Calculated properties

PBEsol ΔSCF on r2SCAN geometries predicts that O-site Br (Br_O) in m-hafnium oxide (charge -1, on the O site with 3 Hf at 2.04 to 2.14 Å, atom: Br with 4 Hf at 2.49 to 3.09 Å and 10 O at 2.60 to 3.20 Å, part of the defect) (remark: such values missed their lab check, which had only other elements) has a Br 3d core-level shift with respect to Br_O in the +1 charge state of -0.56 eV.